Computed values

Compound & Space group & System & Method & Remark & Result \\
\hline
KNaBeGeCl$_6$ & R3, rhombohedral & +2% (0001) biaxial strain, out-of-plane dimension fixed & GGA-PBEsol & doubtful & directionally averaged hole effective mass (harmonic mean) 4.567 m0 \\
ordered CuAlSe$_{0.5}$Te$_{1.5}$ & C2, monoclinic & - & r²SCAN & - & directionally averaged hole effective mass (harmonic mean) 0.326 m0 \\
Cs6H4ClF & C2/m & - & r2SCAN+D3(BJ) & doubtful & directionally averaged hole effective mass (harmonic mean) 1.697 m0 \\
SrYCuS$_2$Se & Cmcm, orthorhombic & - & GGA-PBEsol & - & directionally averaged hole effective mass (harmonic mean) 0.524 m0 \\
LiBSe$_2$ & I-42d, tetragonal & ε_[001] = -1.5%, uniaxial & GGA-PBEsol & - & directionally averaged hole effective mass (harmonic mean) 0.361 m0; median of the optical transition energies 5.756 eV; strain energy E$_s$ 0.469 meV per atom; σ (uniaxial, tension positive) -0.461 GPa \\
3R-LaCuO$_2$ & - & - & r²SCAN & doubtful & directionally averaged hole effective mass (harmonic mean) 2.027 m0 \\
Ba$_2$SnTe$_3$ & C2/c, monoclinic & - & optB86b-vdW & doubtful & directionally averaged hole effective mass (harmonic mean) 1.390 m0 \\
baddeleyite-type ScOF & - & +2% (001) biaxial strain, out-of-plane dimension fixed & LDA & doubtful & directionally averaged hole effective mass (harmonic mean) 1.600 m0 \\
scheelite-type BaWO$_4$ & I4$_1$/a, tetragonal & - & mBEEF & doubtful & directionally averaged hole effective mass (harmonic mean) 3.434 m0 \\
BaSr3SeTe3 & Amm2 & -1% biaxial strain in the (010) plane & LDA & - & directionally averaged hole effective mass (harmonic mean) 0.377 m0 \\
Mg3N2 & P-3m1 & -3% biaxial strain in the (11-20) plane & mBJ & - & directionally averaged hole effective mass (harmonic mean) 0.637 m0 \\
GaGeP & P3m1 & - & r²SCAN & - & directionally averaged hole effective mass (harmonic mean) 0.151 m0; median of the optical transition energies 4.278 eV \\